Formula, Space group, Case, Functional, Remark, Result
TiCoCuAg, P4mm, -, r²SCAN+rVV10, doubtful, mean Fermi velocity ⟨vF⟩ 2.330 10⁵ m/s
Cr3Mo4TiN8, P3m1, -3% biaxial strain parallel to (0001), PBEsol, -, density of states N(E) averaged over approximately EF ± 0.4 eV 0.486 states/eV per atom; E_strain 39.22 meV/atom; ⟨σ∥⟩ (tension positive) -24.10 GPa
MgCd2ZnO4, P3m1, -, SevenNet-l3i5 (machine-learned potential), -, C44 21.31 GPa
Rh2NiF8, P21/c, -, PBE+U, -, atomic volume 12.5 Å³ per atom
ZrHfO4, Pmmn, +2% biaxial strain parallel to (001), GW (G0W0 from PBE), -, calculated electronic band gap 5.38 eV
alpha-Ca2SiO4, P-3m1, -, r2SCAN, -, calculated electronic band gap 4.96 eV
Hf2BiKO6, P4/mmm, -, r2SCAN, -, effective mass of electrons 0.47 m0
Ta2FePb3O9, Cm, -, PBE+U, -, magnetic moment per atom 0.27 Bohr magnetons per atom
GaBNAs, Pmn21, using the GaBNP cell parameters, HSE06, -, calculated direct band gap 1.899 eV
GaInNSb, P3m1, +2% biaxial strain parallel to (0001), PBE, -, density of states N(E) averaged over approximately EF ± 0.2 eV 0.189 states/eV per atom; ⟨σ∥⟩ (tension positive) 2.291 GPa
Sn2Si3GeN8, Pm, -, PBEsol, -, atomic volume 12.4 Å³ per atom
CdK2F2Br2, P4/mmm, -, LDA, without LO-TO splitting, highest optical phonon frequency at Γ 417 1/cm